Simulation summary

r²SCAN+U and PBEsol+U gives monoclinic Co4Y2Ba6O15 in P2/c, No. 13 a frequency of the strongest IR mode of 577 cm⁻¹, an IR intensity of the most intense mode of 2572 km/mol, a total IR intensity of 22700 km/mol and a max. polar LO freq. of 733 cm⁻¹.